First-principles data

GAM gives the (110) surface of WIr [P4/mmm] (5.8 Å film) a surface formation energy of 3.91 J m-2.
GGA-PBEsol predicts that a neutral vacant silicon site (next to 1 C) in Si6CGe5 [C222] (supercell size: 24 atoms) has a calculated energy gap between occupied and unoccupied states of 0.000 eV.
r2SCAN+SOC predicts that the SrAuZnSi2(100) surface [I-4m2] (8.5-Å-thick slab) has a work function Φ of 3.62 eV.
r²SCAN predicts that Fe2Pd4SeS3 [Cm] (remark: doubtful: it includes the strain energy of another functional's geometry) has an enthalpy of mixing ΔH_mix from the Ibam end members FePd2Se2 and FePd2S2 of 7.541 meV atom⁻¹.
GGA-PBEsol predicts that Zr4Ti4Cu3Ag [Cm] has an average volume per atom of 17.2 A^3/atom.
HSE predicts that BaMgPF [P4/nmm] has a calculated lowest direct bandgap of 2.459 eV.
vdW-DF3-opt2 predicts that gallium at the zinc position in Cd4ZnO5 [R3m] (site fraction 1/4) has a calculated energy gap between occupied and unoccupied states of 0.000 eV.
GGA-PBEsol gives Ca substituting for Ba in BaZn2 [Imma] (1 in 8) a ΔE_sub of -0.11 eV.